First-principles data

Q: What does MACE-MPA-0 (machine-learned potential) give for the (112̄0) surface plane of rhombohedral Co₂PdNi (R3̄m) (5.1 Å slab)?
A: The surface formation energy is 1.99 J/m^2.

Task: estimate the r2SCAN+D3(BJ)-ATM result for the (001) surface of orthorhombic LaScO3 (Pnma) (8.5 Å film).
Answer: surface formation energy 1.48 J/m^2

Q: What does DFT (r2SCAN) give for the (101̄0) surface plane of trigonal RuCu₂Al₆ (P3̄m1) (3.5 Å slab) (remark: doubtful: it includes the strain energy of another functional's geometry)?
A: The surface formation energy is 1.62 J/m^2.

Q: What does DFT (r2SCAN) give for the (101̄0) surface plane of rhombohedral silver hydrogen fluoride (R3̄m) (7.8 Å slab)?
A: The surface formation energy is 0.37 J/m^2.